DFT results

Compound, Case, Theory, Remark, Result
"a-SiO2, surface OH number density = 4.1 per nm²", "etch step (*O)SiF3 + HCl(g) → *OH + SiClF3(g) (HCl breaking the last Si-O back bond; once the site has reacted with 1 HF), site with one Si atom initially bonded to three F (1.56, 1.57, 1.57 Å) and one O (1.59 Å), 1.45 nm² surface cell", rev-vdW-DF2//r2SCAN+rVV10, "r2SCAN+rVV10 missed its lab check on barriers; one patch of a glass that a learned potential made; one site of one small amorphous model; the surface is metastable, as it has a lower form", activation energy from the adsorbed state 1.27 eV; transition-state energy vs. reactants at infinite separation 0.95 eV; energy barrier of the back reaction from the adsorbed products 0.90 eV
non-crystalline HfO2 with 6.7 surface OH groups per square nanometer, "reaction [C6H5N]H* + Hf(NEtMe)4 → [C6H5N]Hf(NEtMe)3* + HNEtMe (Hf(NEtMe)4 = tetrakis(ethylmethylamido)hafnium) at a full inhibitor layer of aniline (bound by aniline + OH* → C6H6N* + H2O; 4.2 per nm²), 1.19 nm² of surface per supercell", optB88-vdW//r2SCAN+rVV10, not checked against measurements; a higher saddle may lie on the way; an unconfirmed saddle; crowded by its periodic images; one patch of a glass that a learned potential made, activation barrier from the adsorbed state 2.37 eV
otherwise chlorine-covered silicon (001)-(2×1) surface, "reaction Cl* + H* → HCl(g) (recombinative desorption) at the two atoms of one dimer (Si-Cl and Ge-H), slab model with a 2.36 nm² lateral cell", ωB97M-V//r2SCAN+rVV10, r2SCAN+rVV10 missed its lab check on barriers, "E_a 2.24 eV; reverse barrier height with respect to the products in their adsorbed state 0.15 eV; energetic span of the reaction path, desorption included (largest rise from any state to a later one) 2.74 eV"
"Si(111), with one F on each top Si atom", "etch step (*Si)3Si• + CH3Cl(g) → (*Si)3SiCl + CH3(g) (the dangling bond taking Cl from CH3Cl), 1.15 nm² cell", r2SCAN+rVV10, this method missed its lab check on barriers; semilocal DFT tends to lower or remove radicals' barriers, "activation energy from the adsorbed state 0.22 eV; transition-state energy vs. reactants at infinite separation -0.11 eV; energy barrier of the back reaction from the adsorbed products 0.53 eV; effective barrier including desorption, defined as the largest rise from any state to a later state 0.22 eV"
"clean Si0.5Ge0.5(001)-2×1, strained to the lattice of Si (−2.0%)", "reaction B (adatom) + Si (top layer) → B (top layer) + Si (adatom) (an adatom's exchange into the top layer), 2.36 nm² cell", r2SCAN+rVV10, not checked against measurements; one random arrangement of the alloy, E_a 0.93 eV; energy barrier of the reverse step 1.29 eV
clean (100) surface of TiN, "reaction [C4H9S]* + Mo(C6H6)2 → [C4H9S]Mo(C6H6)* + C6H6 at a full inhibitor layer of butanethiol (bound by BuSH → C4H9S* + ½ H2; 5.6 per nm²), 1.78 nm² of surface per supercell", rev-vdW-DF2//r2SCAN+rVV10, "not checked against measurements; from a constrained structure, not a true saddle; its electronic state is in doubt; the reference layer relaxed to a lower form", activation barrier from the adsorbed state 6.02 eV
β-Si3N4(0001) surface with 6.0 OH and 6.0 NH groups per nm², "etch step (*N)2(*NH)SiF + HF(g) + H2O(g) → (*N)(*NH)SiF2 + *NH + H2O(g) (HF breaking the Si-N back bond (to *N), with H2O as the proton's relay), periodic surface cell, 1.50 nm² in area", HSE06-D3(BJ)//r2SCAN+rVV10, "r2SCAN+rVV10 missed its lab check on barriers; the surface is metastable, as it has a lower form", activation energy from the adsorbed state 1.37 eV; transition-state energy vs. reactants at infinite separation 0.28 eV; energy barrier of the back reaction from the adsorbed products 0.71 eV
"bilayer-stepped 4H-SiC(0001), otherwise H-saturated", "reaction F* + H* → HF(g) (recombinative desorption) at an atom of a step's edge and the lower terrace's nearest (C-F and Si-H), slab model with a 2.62 nm² lateral cell", RPBE//r2SCAN+rVV10, r2SCAN+rVV10 missed its lab check on barriers, E_a 2.43 eV; reverse barrier height with respect to the products in their adsorbed state 0.84 eV
otherwise H-covered Ge(110), "reaction GeH4(g) → GeH3* + H* (dissociative adsorption) at two bonded surface atoms (bare Ge and bare Ge), 1.36 nm² cell", HSE06-D3(BJ)//r2SCAN+rVV10 with a ωB97M-V cluster correction, r2SCAN+rVV10 missed its lab check on barriers, "activation energy from the adsorbed state 0.98 eV; saddle-point energy relative to the separated reactants 0.58 eV; energy barrier of the reverse step 2.45 eV; energetic span δE, max(E_j − E_i) with state j after state i 0.98 eV"
amorphous TiO2 with 4.1 OH per nm², "reaction O-H* + Ru(PhEt)(Et-chd) → O-Ru(Et-chd)(PhEt·H)* (Ru(PhEt)(Et-chd) = (1-ethyl-1,4-cyclohexadiene)(ethylbenzene)ruthenium), 1.46 nm² cell", optB88-vdW//r2SCAN+rVV10, r2SCAN+rVV10 missed its lab check on barriers; a higher saddle may lie on the way; a lower path may exist; crowded by its periodic images; one patch of a glass that a learned potential made; the saddle covers only part of the step, activation barrier from the adsorbed state 1.15 eV
non-crystalline Al2O3 with 7.2 surface OH groups per square nanometer, "reaction FC6H4NH2 → C6H5FN* + H* (by N-H scission), 1.11 nm² of surface per supercell", optB88-vdW//r2SCAN+rVV10, r2SCAN+rVV10 missed its lab check on barriers; one patch of a glass that a learned potential made; the slab has a lower form, activation barrier from the adsorbed state 1.18 eV; E_TS − E(separated reactants) -0.33 eV
wurtzite CoO(0001) with 5.7 bridging OH per nm² (a model of cobalt's native oxide), "reaction Ru(EtCp)2 → Ru(EtCp)* + EtCp* (Ru(EtCp)2 = bis(ethylcyclopentadienyl)ruthenium), 1.40 nm² cell", optB88-vdW//r2SCAN+rVV10, r2SCAN+rVV10 missed its lab check on barriers; a lower path may exist; the saddle covers only part of the step; this method nearly closes the oxide's gap, activation barrier from the adsorbed state 2.11 eV; E_TS − E(separated reactants) 1.00 eV